First-principles data

Formula; Space group; Case; Theory; Remark; Result
CsCl-type MgLa; -; -; rVV10; -; "DOS near E_F (about ±0.2 eV) 1.031 states/eV per atom; Fermi-surface average of v_F 3.516 10⁵ m/s; modulus of rigidity (Hill average) 21.51 GPa; E_Hill 53.95 GPa; C11 49.36 GPa; C12 30.16 GPa"
orthorhombic TiCo2CuAl2; Amm2; -; MS-B86bl; -; DOS near E_F (about ±0.2 eV) 0.491 states/eV per atom
tetragonal NpPd2Si2; I4/mmm; ε_biax = +3.6% in the (110) plane, all other strains zero; PBEsol+SOC; not the ground state; "DOS near E_F (about ±0.2 eV) 1.557 states/eV per atom; largest local spin magnetic moment μ_spin 3.216 μB; largest magnitude of the atomic orbital moment μ_L 3.297 μB"
trigonal Co5Pd; P-3m1; using the Ir5Pd cell parameters; WC; -; "DOS near E_F (about ±0.2 eV) 1.374 states/eV per atom; DOS spin polarization near E_F -74.59 %; largest local spin magnetic moment μ_spin 1.979 μB"